Calculated properties

DFT-HSE06 predicts that Rb2U3WO12 (C2/m) has a largest magnitude of the magnetisation integrated over one U-centred atomic sphere of 0.88 μB.